First-principles data

crystal	symmetry	case	method	remark	result
Cu<sub>5</sub>Sn<sub>2</sub>Te<sub>7</sub>	C2	r2SCAN-relaxed structure, b < c < a	PBEsol + Boltzmann transport with a constant mean free path	the same calculation in r2SCAN missed its lab check; without dispersion, so weakly bound layers or chains may lie too far apart	single-band carrier concentration at 295 K from the absolute value of the mean R<sub>H</sub> 0.411 ×10²² cm⁻³; Hall-effect mobility at 295 K per nm of carrier mean free path 3.53 cm²/Vs
AlB2-type TaB<sub>2</sub>	P6/mmm	DFT-r2SCAN optimised crystal structure	r²SCAN+SOC + Boltzmann transport with a constant mean free path	the same calculation in r2SCAN missed its lab check	single-band carrier concentration at 295 K from the absolute value of the mean R<sub>H</sub> 5.30 ×10²² cm⁻³; Hall-effect mobility at 295 K per nm of carrier mean free path 1.98 cm²/Vs
ScPtP	Pnma	at the r2SCAN equilibrium geometry, lattice constants ordered b < a < c	LAK + Boltzmann transport with a constant mean free path	the same calculation in r2SCAN missed its lab check; its Fermi surface is small, so slight doping could change this greatly	single-band carrier concentration at 295 K from the absolute value of the mean R<sub>H</sub> 0.324 ×10²² cm⁻³; Hall-effect mobility at 295 K per nm of carrier mean free path 1.16 cm²/Vs
4H-Ag	P6<sub>3</sub>/mmc	DFT-r2SCAN optimised crystal structure	r²SCAN+SOC + Boltzmann transport with a constant mean free path	the same calculation in r2SCAN missed its lab check	single-band carrier concentration at 295 K from the absolute value of the mean R<sub>H</sub> 7.75 ×10²² cm⁻³; Hall-effect mobility at 295 K per nm of carrier mean free path 0.936 cm²/Vs
RhZn<sub>13</sub>	C2/m	DFT structure at the r2SCAN level, a axis longest and c shortest	r²SCAN+SOC + Boltzmann transport with a constant mean free path	the same calculation in r2SCAN missed its lab check	single-band carrier concentration at 295 K from the absolute value of the mean R<sub>H</sub> 6.14 ×10²² cm⁻³; Hall-effect mobility at 295 K per nm of carrier mean free path 0.651 cm²/Vs
Ag3Sb	Pmmn	r2SCAN structure, axes a < c < b	r²SCAN + Boltzmann transport with a constant mean free path	this method missed its lab check; the bands' parts of the mean Hall coefficient nearly cancel, so unequal scattering could change even its sign	single-band carrier concentration at 295 K from the absolute value of the mean R<sub>H</sub> 1.26 ×10²² cm⁻³; Hall-effect mobility at 295 K per nm of carrier mean free path 1.66 cm²/Vs
SrAu2	Imma	r2SCAN structure, axes a < b < c	r²SCAN+SOC + Boltzmann transport with a constant mean free path	the same calculation in r2SCAN missed its lab check	single-band carrier concentration at 295 K from the absolute value of the mean R<sub>H</sub> 2.03 ×10²² cm⁻³; Hall-effect mobility at 295 K per nm of carrier mean free path 1.56 cm²/Vs
KAu<sub>5</sub>	P6/mmm	DFT-r2SCAN optimised crystal structure	r²SCAN+SOC + Boltzmann transport with a constant mean free path	the same calculation in r2SCAN missed its lab check	single-band carrier concentration at 295 K from the absolute value of the mean R<sub>H</sub> 2.68 ×10²² cm⁻³; Hall-effect mobility at 295 K per nm of carrier mean free path 1.27 cm²/Vs
CaCu5-type SrCu<sub>5</sub>	-	DFT-r2SCAN optimised crystal structure	PBEsol + Boltzmann transport with a constant mean free path	the same calculation in r2SCAN missed its lab check	single-band carrier concentration at 295 K from the absolute value of the mean R<sub>H</sub> 6.16 ×10²² cm⁻³; Hall-effect mobility at 295 K per nm of carrier mean free path 0.963 cm²/Vs
YCI	C2/m	r2SCAN structure, axes b < a < c	HSE06 + Boltzmann transport with a constant mean free path	the same calculation in r2SCAN missed its lab check; without dispersion, so weakly bound layers or chains may lie too far apart; so anisotropic that a polycrystal's value can lie far from the mean; numerically unsure, as it hardly conducts in one direction	single-band carrier concentration at 295 K from the absolute value of the mean R<sub>H</sub> 0.172 ×10²² cm⁻³
Os<sub>4</sub>Al<sub>13</sub>	C2/m	r2SCAN-relaxed structure, b < c < a	r²SCAN + Boltzmann transport with a constant mean free path	this method missed its lab check; so anisotropic that a polycrystal's value can lie far from the mean	single-band carrier concentration at 295 K from the absolute value of the mean R<sub>H</sub> 0.721 ×10²² cm⁻³; Hall-effect mobility at 295 K per nm of carrier mean free path 3.48 cm²/Vs
CaRh<sub>2</sub>B<sub>2</sub>	Fddd	r²SCAN geometry, a < b < c setting	LAK + Boltzmann transport with a constant mean free path	the same calculation in r2SCAN missed its lab check	single-band carrier concentration at 295 K from the absolute value of the mean R<sub>H</sub> 0.997 ×10²² cm⁻³; Hall-effect mobility at 295 K per nm of carrier mean free path 1.53 cm²/Vs
alpha-WB	-	DFT-r2SCAN optimised crystal structure	r²SCAN + Boltzmann transport with a constant mean free path	this method missed its lab check	single-band carrier concentration at 295 K from the absolute value of the mean R<sub>H</sub> 5.99 ×10²² cm⁻³; Hall-effect mobility at 295 K per nm of carrier mean free path 0.994 cm²/Vs
CaIr<sub>2</sub>Ge<sub>2</sub>	I4/mmm	DFT-r2SCAN optimised crystal structure	HSE06 + Boltzmann transport with a constant mean free path	the same calculation in r2SCAN missed its lab check	single-band carrier concentration at 295 K from the absolute value of the mean R<sub>H</sub> 13.3 ×10²² cm⁻³; Hall-effect mobility at 295 K per nm of carrier mean free path 0.246 cm²/Vs
La<sub>3</sub>Pd<sub>4</sub>Zn<sub>4</sub>	Immm	r²SCAN geometry, a < b < c setting	r²SCAN+SOC + Boltzmann transport with a constant mean free path	the same calculation in r2SCAN missed its lab check	single-band carrier concentration at 295 K from the absolute value of the mean R<sub>H</sub> 3.81 ×10²² cm⁻³; Hall-effect mobility at 295 K per nm of carrier mean free path 0.903 cm²/Vs
CaPdPb	Pnma	r2SCAN structure, axes b < a < c	r²SCAN+SOC + Boltzmann transport with a constant mean free path	the same calculation in r2SCAN missed its lab check	single-band carrier concentration at 295 K from the absolute value of the mean R<sub>H</sub> 5.74 ×10²² cm⁻³; Hall-effect mobility at 295 K per nm of carrier mean free path 0.491 cm²/Vs
CaNi<sub>2</sub>Ge<sub>2</sub>	I4/mmm	DFT-r2SCAN optimised crystal structure	r²SCAN + Boltzmann transport with a constant mean free path	this method missed its lab check; the bands' parts of the mean Hall coefficient nearly cancel, so unequal scattering could change even its sign	single-band carrier concentration at 295 K from the absolute value of the mean R<sub>H</sub> 14.1 ×10²² cm⁻³; Hall-effect mobility at 295 K per nm of carrier mean free path 0.453 cm²/Vs
rutile-type TaO<sub>2</sub>	-	DFT-r2SCAN optimised crystal structure	HSE06 + Boltzmann transport with a constant mean free path	the same calculation in r2SCAN missed its lab check; the lattice has imaginary phonons at 295 K in one or more functionals; so anisotropic that a polycrystal's value can lie far from the mean	single-band carrier concentration at 295 K from the absolute value of the mean R<sub>H</sub> 0.945 ×10²² cm⁻³; Hall-effect mobility at 295 K per nm of carrier mean free path 4.71 cm²/Vs
ScRuSi	Pnma	at the r2SCAN equilibrium geometry, lattice constants ordered b < a < c	HSE06 + Boltzmann transport with a constant mean free path	the same calculation in r2SCAN missed its lab check; so anisotropic that a polycrystal's value can lie far from the mean	single-band carrier concentration at 295 K from the absolute value of the mean R<sub>H</sub> 1.37 ×10²² cm⁻³; Hall-effect mobility at 295 K per nm of carrier mean free path 3.26 cm²/Vs
Ni<sub>5</sub>Ga<sub>3</sub>Sn<sub>2</sub>	Cmcm	r2SCAN-relaxed structure, a < c < b	HSE06 + Boltzmann transport with a constant mean free path	the same calculation in r2SCAN missed its lab check; so anisotropic that a polycrystal's value can lie far from the mean	single-band carrier concentration at 295 K from the absolute value of the mean R<sub>H</sub> 6.20 ×10²² cm⁻³; Hall-effect mobility at 295 K per nm of carrier mean free path 0.803 cm²/Vs
Zr3Cu4Si6	I4/mmm	r2SCAN structure	PBEsol + Boltzmann transport with a constant mean free path	the same calculation in r2SCAN missed its lab check; so anisotropic that a polycrystal's value can lie far from the mean	single-band carrier concentration at 295 K from the absolute value of the mean R<sub>H</sub> 3.11 ×10²² cm⁻³; Hall-effect mobility at 295 K per nm of carrier mean free path 0.836 cm²/Vs
Pt<sub>8</sub>In<sub>2</sub>As	P4/mmm	DFT-r2SCAN optimised crystal structure	PBEsol + Boltzmann transport with a constant mean free path	the same calculation in r2SCAN missed its lab check	single-band carrier concentration at 295 K from the absolute value of the mean R<sub>H</sub> 0.840 ×10²² cm⁻³; Hall-effect mobility at 295 K per nm of carrier mean free path 3.49 cm²/Vs
AgAuCd<sub>2</sub>	Fm-3m	DFT-r2SCAN optimised crystal structure	LAK + Boltzmann transport with a constant mean free path	the same calculation in r2SCAN missed its lab check; the lattice has imaginary phonons at 295 K in one or more functionals	single-band carrier concentration at 295 K from the absolute value of the mean R<sub>H</sub> 11.2 ×10²² cm⁻³; Hall-effect mobility at 295 K per nm of carrier mean free path 0.572 cm²/Vs
pyrite-type RhSe<sub>2</sub>	-	DFT-r2SCAN optimised crystal structure	PBEsol + Boltzmann transport with a constant mean free path	the same calculation in r2SCAN missed its lab check	single-band carrier concentration at 295 K from the absolute value of the mean R<sub>H</sub> 2.88 ×10²² cm⁻³; Hall-effect mobility at 295 K per nm of carrier mean free path 1.77 cm²/Vs